First-principles data

compound & system & theory & remark & result \\
\hline
gas-phase reaction NbCl5(CO) → NbCl5 + CO & - & PBE0-D3(BJ) & - & initial-state Nb-C bond length for the ligand that is lost 2.376 Å; overall Wiberg-Mayer bond order between the leaving ligand and the rest of the complex 0.36; relaxed force constant of the breaking bond 67 N/m; net Bader charge on the leaving group in the reactant 0.02 e; electronic bond dissociation energy without fragment relaxation 61 kJ/mol \\
polar o-phase (Pca21) Hf$_{0.5}$Zr$_{0.5}$O$_{2}$ (001) layer between two grounded Si-terminated WSi$_{2}$ (001) contacts & 8 cation planes thick, ordered alloy, tetragonal WSi2 strained to fit the film, abrupt single-domain model, polarization counted from cubic fluorite & RPBE on r2SCAN+rVV10 geometries & the same calculation in HSE06 missed its lab check & n-type Schottky barrier with polarisation pointing away from the interface 1.34 eV; E$_{C}$ − E$_{F}$ at the interface that the polarisation points towards 1.92 eV; E$_{F}$ − E$_{V}$ at the interface that the polarisation points away from 2.83 eV; hole Schottky barrier height with polarization pointing toward the interface 2.26 eV \\
MoCl$_{4}$(ads) on O-precovered Mo(110) with an O areal density of 10.7 × 10^14 cm⁻² & slab area 1.12 × 10⁻¹⁴ cm² per cell & rev-vdW-DF2 & this method missed its lab check on clean surfaces; it may split as it lands; a ligand has nearly left the adsorbed molecule; the layer has a lower arrangement that the search missed & surface binding energy of the adsorbate, E$_{b}$ (negative if bound) -2.91 eV \\
B substituting for Si at the Σ5 (210)[001] symmetric tilt grain boundary in fluorite NiSi$_{2}$ & solute coverage of one atom per 1.30 nm² & RPBE & not checked against measurements; the fracture surfaces are metastable; the cut leaves faces that lie above the crystal's plain ones & Δ(2γ_int) per solute atom in the Rice-Wang model, solute in the as-cleaved position (negative = embrittling) 0.41 eV \\
gaseous InMeBr2 & name: dibromo(methyl)indium & ωB97X-D3(BJ) & - & In partial atomic charge (Hirshfeld) 0.58 e; Hirshfeld charge on the CH₃ ligand -0.10 e; Hirshfeld charge on each Br atom -0.24 e \\
zinc-blende indium(III) phosphide & substitutional platinum impurity at the indium site & r2SCAN+rVV10 & - & d$_{min}$(Pt–P), q = +1 2.31 Å; Pt displacement from the ideal lattice site, charge state +1 0.14 Å; d$_{min}$(Pt–P), q = 0 2.34 Å; Pt displacement from the ideal lattice site, charge state 0 0.10 Å; d$_{min}$(Pt–P), q = -2 2.33 Å; Pt displacement from the ideal lattice site, charge state -2 0.02 Å \\
reaction AlH3(N(CH3)3)* → AlH3* + N(CH3)3* on Al/Ni-terminated NiAl(110) precovered with 2.4 acac per nm² & 1.64 nm² cell, acac: acetylacetonate & harmonic transition-state theory on RPBE//rev-vdW-DF2 & may be too fast, as any rise to the separated fragments isn't counted & 200 °C forward rate constant, log10(k/s⁻¹) 13.0; 300 °C forward rate constant, log10(k/s⁻¹) 13.1; 400 °C forward rate constant, log10(k/s⁻¹) 13.1; log10 of the reactive sticking coefficient at 300 °C, neglecting site blocking by the layer -7.3 \\
bare Cu(100) & ordered monolayer of the thiol C18H38S (R-SH → RS* + ½ H2, R = octadecyl), 4.51 molecules per nm², 2 per cell & r2SCAN+rVV10 on rev-vdW-DF2 geometries & this kind of calculation missed its lab check; without the metal adatoms that real thiolates bind; such changes were mostly too negative & Φ$_{coated}$ − Φ$_{uncoated}$ -1.96 eV \\